intergranular titanium diffusion along the Σ3(112)[1-10] symmetrical tilt boundary in fcc rhodium by DFT (PBEsol) (remark: the same calculation in r2SCAN missed its lab check) => E_seg relative to the most stable bulk Rh site (negative = bound) -0.09 eV